Computed values

- O vacancy with added 2 F near the interface of SiO2 on Si0.75Ge0.25(001) strained to Si, 0.4 Å into the a-SiO2 from interface 1: r2SCAN (remark: one site in one model; one charge is only metastable; the same calculation in HSE06 missed its lab check) (+2/0) charge transition level above the VBM of Si0.75Ge0.25 -0.90 eV